DFT results

a free-standing (101) film of 6 cation layers cut from rutile (P42/mnm) SnO2, with 1 NH3 taken up on each face per 27 Å² cell | r2SCAN+rVV10 (remark: not checked against measurements) | surface stress f along the 4.75 Å cell axis (f > 0 for tension): 1.81 N/m | transverse surface stress (90° to the 4.75 Å cell axis, tensile > 0): 1.46 N/m | shear surface stress abs(f$_{12}$) (axis 1 along the 4.75 Å lattice vector): 0.00 N/m
isolated slab of 8 cation layers cleaved from bulk α-Al$_{2}$O$_{3}$ (corundum, R$\bar{3}$c) along the (0001) plane, indexed with a = 4.8 Å, b = 4.8 Å, c = 13.0 Å, no adsorbates | r2SCAN+rVV10 (remark: not checked against measurements) | surface stress f along the 4.75 Å cell axis (f > 0 for tension): -4.44 N/m | transverse surface stress (90° to the 4.75 Å cell axis, tensile > 0): -4.43 N/m | shear surface stress abs(f$_{12}$) (axis 1 along the 4.75 Å lattice vector): 0.00 N/m